Computed values

LAK run on CoCuAl5 (Cm), -1.2% [010] uniaxial strain finished: density of states within about 0.2 eV of the Fermi level = 0.312 states/eV per atom
PBE run on MoRu2Al (Fm-3m), at 9 GPa finished: density of states within about 0.2 eV of the Fermi level = 0.821 states/eV per atom, mean Fermi velocity = 2.692 10⁵ m/s
PBEsol run on Mo3Nb2VS12, nanosheet, under an in-plane biaxial strain of -3% finished: density of states within about 0.2 eV of the Fermi level = 0.585 states/eV per atom
PBE run on Zn5SeTe4 (C2/m) finished: density of states within about 0.2 eV of the Fermi level = 0.340 states/eV per atom